1. Se₇TeZn₈ [F-43m, #216], neutral vacant Zn site, 16e site (0.13, 0.13, 0.13), under Zn-rich conditions: r²SCAN formation energy 3.15 eV
2. CdHg₂S₃ [Cc, #9], neutral vacant S site, 4a site (0.38, 0.25, 0.62), S-rich conditions: r²SCAN+rVV10 formation energy 1.59 eV
3. N₅Y₆ [C2/m, #12], neutral vacant Y site, Y-rich chemical potentials, position 8j, (x, y, z) = (0.24, 0.17, 0.25): r²SCAN formation energy 3.89 eV
4. O₁₆Sn₇Ti [Immm, #71], neutral vacant O site, 4e site (0.3, 0, 0), under O-rich conditions: r²SCAN formation energy 4.38 eV
5. H-type La2Si2O7 [P-1], neutral O vacancy, site 2i at 0.3 0.9 0.98, O-rich: r²SCAN formation energy 5.73 eV
6. Cu7Ag [Fm-3m], neutral Cu vacancy, site 24d at 0 0.25 0.25, Cu-rich: r²SCAN formation energy 0.96 eV
7. CeHf₃O₈ [P1, #1], neutral vacant Hf site, 1a site (0.48, 0.51, 0.95), Hf-rich conditions: r²SCAN formation energy 15.25 eV
8. Cd₂SSe [I-42d, #122], neutral vacant Cd site, in the cadmium-rich limit: r²SCAN+rVV10 formation energy 3.88 eV
9. stannite CdCu₂SiTe₄, neutral vacant Cu site, in the copper-rich limit: r²SCAN+rVV10 formation energy 0.08 eV
10. CoMg₁₄MnO₁₆ [P4/mmm, #123], neutral vacant Co site, in the cobalt-rich limit: r²SCAN+U formation energy 1.58 eV
11. Ca₆O₈Sn [Fm-3m, #225], neutral vacant O site, 24e site (0.22, 0, 0), under O-rich conditions: r²SCAN formation energy 5.31 eV
12. tetragonal Ba₂Cu₃O₆Y [P4/mmm, #123], neutral vacant O site, 4i site at (0, 0.5, 0.12), O-rich conditions: r²SCAN formation energy 2.89 eV
13. La3CuSnS7 [P63], neutral Sn vacancy, Sn-rich: r²SCAN formation energy 3.89 eV
14. Se₃Ti [P2₁/m, #11], neutral vacant Se site, 2e site (0.61, 0.25, 0.83), under Se-rich conditions: r²SCAN+rVV10 formation energy 0.32 eV
15. CCo₂ [Pnnm, #58], neutral vacant Co site, in the cobalt-rich limit: r²SCAN formation energy 1.17 eV
16. SiV₅ [Cmmm, #65], neutral vacant vanadium site, 2a site (0, 0, 0), V-rich conditions: r²SCAN formation energy 2.04 eV
17. CdMg₅O₆ [C2/m, #12], neutral vacant O site, O-rich chemical potentials, position 8j, (x, y, z) = (0.24, 0.18, 0.24): r²SCAN formation energy 5.77 eV
18. CuCr2Se4 [Fd-3m], neutral Se vacancy, Se-rich: r²SCAN formation energy 2.14 eV
19. Ba₂MgP₂ [Cmc2₁, #36], neutral vacant Mg site, in the magnesium-rich limit: r²SCAN+rVV10 formation energy 3.00 eV
20. anorpiment (As₂S₃), neutral vacant S site, 2i site at (0.1, 0.08, 0.12), S-rich conditions: r²SCAN+rVV10 formation energy 0.88 eV
21. rhombohedral YOF [R-3m], neutral Y vacancy, Y-rich: r²SCAN formation energy 13.77 eV
22. BaNi2P4 [I4/mmm], neutral Ni vacancy, Ni-rich: r²SCAN formation energy 1.56 eV
23. La2ZnRhO6 [P21/c], neutral O vacancy, site 4e at 0.26 0.72 0.46, O-rich: r²SCAN formation energy 2.93 eV
24. orthorhombic perovskite O₃ScY, neutral vacant Y site, in the yttrium-rich limit: r²SCAN formation energy 12.93 eV